Simulation summary

Crystal & Case & Functional & Lower end of the Mo–Mo bond-length range [Å] & Longest Mo-Mo bond distance [Å] & Molybdenum–nitrogen bond distance to the adsorbate [Å] \\
\hline
bare (110)-oriented molybdenum surface & surface Mo atom (bonded to 10 Mo, and to N of the adsorbate; 0.1 Å above the adsorbate-free surface's top heavy atom; one of 3 alike) beside adsorbed atomic N, coverage = 0.89/nm2 & r2SCAN+rVV10 & 2.70 & 3.16 & 1.95 \\